{"formula": "Cs6Pb5InBr18", "sg": "P1", "case": "(001) facet", "xc": "r²SCAN+rVV10", "surface energy γ [J m⁻²]": 0.2}
{"formula": "BaBe3O4", "sg": "P-62c", "xc": "r2SCAN", "cell volume per atom [Å³/atom]": 11}
{"formula": "Li7Ag32AuF40", "sg": "P4", "xc": "HSE06", "calculated bandgap [eV]": 1.1}
{"formula": "Mg5O4Te", "sg": "Cmcm", "xc": "r2SCAN", "enthalpy of formation [eV per atom]": -2.4}
{"formula": "Sn2Te5", "sg": "C2/m", "xc": "G0W0 from r²SCAN (with r²SCAN's spin-orbit coupling added)", "calculated spin-orbit-corrected G0W0 minimum direct gap [eV]": 0.82, "calculated direct QP gap minus fundamental QP gap (G_0W_0, SOC included) [eV]": 0.41}
{"formula": "Cu5AuGe5BO18", "sg": "P1", "xc": "r²SCAN+U", "magnetic moment per atom [μB per atom]": 0.0}
{"formula": "Pt2Ga2Al", "sg": "P3m1", "xc": "r²SCAN+rVV10", "ρ [g/cc]": 11.54, "energy relative to the most stable decomposition products [meV per atom]": 36, "cohesion energy [eV per atom]": 5.18, "DOS at E_F [per eV per atom]": 0.16}
{"formula": "GaN", "sg": "Pbca", "xc": "r2SCAN", "calculated bandgap [eV]": 2.3, "expt.": "GaN (P63mc): band gap 3.44 eV (direct)"}
{"formula": "Pd4GaAl4", "sg": "R-3m", "xc": "RPBE", "remark": "−0.75 eV on another face", "RPBE E_ad(CO) [eV]": -0.53}
{"formula": "LiPr2TaO6", "sg": "P21/c", "xc": "r2SCAN", "ρ [g/cc]": 7.37, "energy relative to the most stable decomposition products [meV per atom]": -5}
{"formula": "beta-cristobalite-type GeO2", "sg": "I-42d", "case": "(100) facet", "xc": "r2SCAN", "remark": "perhaps lowered by a distortion", "surface energy γ [J m⁻²]": 0.8}
{"formula": "MnFe3N5", "sg": "P3m1", "case": "(0001) facet, slab: large", "xc": "r2SCAN", "COOH adsorption energy (r2SCAN) [eV]": -0.72}